Calculated properties

| crystal | system | theory | remark | result |
|---|---|---|---|---|
| bare Cu(100) | surface Cu atom (bonded to 8 Cu, and to O of the adsorbate; level with the adsorbate-free surface's top heavy atom; one of 6 alike) beside reacted H2O2 (split into 2 × OH (on Cu)), coverage 0.99 per nm² | RPBE ΔSCF on r²SCAN+rVV10 geometries | other products may be lower | core-level Cu 2p3/2 binding energy (from the Fermi level, calibrated to one measured line) 932.37 eV; core-level Cu 2p3/2 binding-energy shift (relative to the substrate's own line) -0.44 eV |
| clean (111)-oriented Cu2O surface | surface Cu atom (bonded to H and O, and to 2 Si of the adsorbate; 0.1 Å below the adsorbate-free surface's top heavy atom) beside reacted Si2H6 (split into SiH3 (on Cu and O) and SiH3 (on Cu)), coverage = 0.81/nm2 | HSE06 ΔSCF on r²SCAN+rVV10 geometries | its lab check passed, but had no case like this; another termination may be more stable; the surface is metastable, as it has a lower form; includes a rearrangement of the slab; its calibration, in a metal, may not carry over; other products may be lower; less sure for a transition metal in a compound | core-level Cu 2p3/2 binding energy (from the vacuum level of the adsorbate-free surface, calibrated to one measured line) 938.44 eV |